| Formula | Space group | Case | Functional | Remark | Result |
|---|---|---|---|---|---|
| amorphous In-Ga-Zn oxide (In:Ga:Zn = 1:1:2) | - | O atom (bonded to 1 In, 1 Ga and 2 Zn at 1.95 to 2.16 Å), defect-free, quenched sample 4 | r2SCAN meta-GGA | such values missed their lab check; a learned potential made the glass | electric quadrupole coupling constant C_Q of the O-17 nucleus -2.15 MHz; asymmetry parameter η of the electric field gradient tensor 0.62 |
| reaction Ru(acac)2(CO)2(g) + 6 NH3(g) → Ru(s) + 6 HCN(g) + 6 CO(g) + 13 H2(g) | - | acac: acetylacetonate | CCSD(T) with measured sublimation enthalpies | - | 298 K reaction enthalpy 15.33 eV |
| gas-phase reaction MoCp2Cl2 → MoCpCl2 + Cp | - | - | a collision-limit estimate on ωB97M(2)//PBE0-D3(BJ) with Lindemann falloff | not checked against measurements; far from the other functionals; the products need a change of spin | log₁₀ kub (s⁻¹), upper bound at T = 300 °C and p(N2) = 100 Pa -5.7 |
| gas-phase dissociation HfPhCl3⁺ → HfCl3 + Ph⁺ | - | - | ωB97M-V//ωB97X-D3(BJ) | not checked against measurements | fragmentation energy at 0 K 2.94 eV |
| adsorbate-free W(110) | - | N atom (in C4H12N2Sn; bonded to 2 C and Sn) of reacted Sn(NMe2)4 (split into C4H12N2Sn (on W) and 2 × C2H6N (on W)), adsorbed at a surface density of 0.88 × 10¹⁴ per cm² | RPBE ΔSCF on r2SCAN+rVV10 geometries | not checked against measurements; other products may be lower; the hole is probably overscreened in this small cell; a charge-transfer final state, so the main line may lie higher | N 1s binding energy shift with respect to N bound to 2 C and one Sn in gas-phase TDMASn after adding the work function of the adsorbate-free surface -0.71 eV |
| gas-phase dissociative ionization e⁻ + Zr(OiPr)2 → Zr(OiPr)⁺ + OiPr + 2 e⁻ | - | - | B2GP-PLYP-D3(BJ)//ωB97X-D3(BJ) | not checked against measurements; a ground state's spin is unsure | 0 K thermochemical limit for the reaction 10.83 eV |
| SiO2 on Si(001) | - | O atom (bonded to 2 Si at 1.61 to 1.63 Å with an angle of 144°; 3.9 Å from the defect's centre; 1.8 Å into the amorphous SiO2 from the interface) at a Si dangling bond (backed by three Si, a model of the Pb1 centre) with N in place of the Si (charge 0; 1.2 Å into the Si from the interface) in a stack | r2SCAN ΔSCF on HSE06 geometries | atoms' shifts narrowly missed their lab check; one small model of the interface | ΔBE(O 1s) vs. the interior mean of defect-free amorphous SiO2 -0.65 eV |
| disilicon dinitride oxide | #36 | point defect Pt(Si) | DD-RSH-CAM | spin-orbit coupling matters here, and is left out; less sure for a partly filled d or f shell; the carriers may be the host's own; a charge may not be stable; the host's gap may be too wide | trap level Et − Ev (+2/+1) 0.37 eV; trap depth Ec − Et (+2/+1) 7.74 eV |